Computed values

orthorhombic Ir4CuAlGa2 [Amm2, No. 38] was studied in r²SCAN, where its average volume per atom equals 13.4 A^3/atom.
Within GAM, the trigonal CoAg2Cu3 (11-20) surface [P-3m1, No. 164] (8.0 Å thick film) (remark: doubtful: it includes the strain energy of another functional's geometry) is found to have an E_surf of 1.02 J m-2.